crystal, case, method, remark, highest filled level relative to the polar Pca21 phase's (aligned at the anions) [eV], lowest empty level relative to the polar Pca21 phase's (aligned at the anions) [eV]
"Pbcn-phase Hf0.5Zr0.5O2 with Lu and Nb substituting 12.5% and 12.5% of the cations, respectively", "no applied stress, one SQS realization with cell contents Hf12Zr12Lu4Nb4O64", HSE06 on r2SCAN+rVV10 geometries, not checked against measurements, -0.34, 0.28
"antipolar orthorhombic (Pbca) ZrO2 with La on 12.5% of the cation sites, Si on 6.25% of the cation sites and compensating vacancies on 3.12% of the O sites", "stress-free, one quasi-random Zr26La4Si2O62 cell", HSE06 on r2SCAN+rVV10 geometries, not checked against measurements; the polar phase is strongly distorted, -0.10, -0.14
"orthorhombic antipolar ZrO2 (space group No. 61, Pbca) containing lutetium on 18.8% of its cation sites and charge-balancing oxygen vacancies on 4.69% of its O sites", "no applied stress, one SQS realization with cell contents Zr26Lu6O61", HSE06 on r2SCAN+rVV10 geometries, not checked against measurements; the polar phase is strongly distorted; a more distorted form of the stress-free antipolar phase is lower, -0.10, -0.06
antipolar Pbca polymorph of Hf0.5Zr0.5O2 containing 6.25% gallium in its cation sublattice and 3.12% fluorine in its anion sublattice, "no applied stress, one SQS realization with cell contents Hf15Zr15Ga2O62F2", HSE06 on r2SCAN+rVV10 geometries, not checked against measurements, 0.04, -0.22
"yttrium and niobium co-doped tetragonal-phase ZrO2 (P42/nmc), at 12.5% and 12.5% of cation sites, respectively", "no applied stress, one SQS realization with cell contents Zr24Y4Nb4O64", HSE06 on r2SCAN+rVV10 geometries, not checked against measurements, -0.13, 0.13
antipolar Pbca Hf0.5Zr0.5O2 co-doped with 12.5% Y and 6.25% Ce on the cation sublattice and charge-compensated by 3.12% vacancies on the O sublattice, "no applied stress, one SQS realization with cell contents Hf13Zr13Y4Ce2O62", HSE06 on r2SCAN+rVV10 geometries, not checked against measurements; the polar phase is strongly distorted; a more distorted form of the stress-free polar phase is lower, -0.10, -0.71
tetragonal (P42/nmc) HfO2 with Y on 12.5% of the cation sites and Nb on 12.5% of the cation sites, "stress-free, one quasi-random Hf24Y4Nb4O64 cell", HSE06 on r2SCAN+rVV10 geometries, not checked against measurements, -0.09, 0.15
"charge-compensated Bi-doped HfO2, space group Pbcn (No. 60), 12.5% cation-site doping, 3.12% of O sites vacant", "no applied stress, one SQS realization with cell contents Hf28Bi4O62", HSE06 on r2SCAN+rVV10 geometries, not checked against measurements, -0.13, 0.14